Computed values

crystal	symmetry	method	remark	ΔH_mix relative to GeAs (C2/m) and SnAs (C2/m) [meV atom⁻¹]
Sn5GeAs6	#8	MS1	doubtful: it includes the strain energy of another functional's geometry	8.743